Calculated properties

PBE0 predicts that Cd4Se3S (P-43m) (remark: doubtful: it includes the strain energy of another functional's geometry) has an energy of mixing from CdSe and CdS in the F-43m structure of 4.402 meV/atom.
PBE0 predicts that Cd₄SeS₃ (P4̄3m, #215) (remark: doubtful: it includes the strain energy of another functional's geometry) has an energy of mixing from CdSe and CdS in the F-43m structure of 4.544 meV/atom.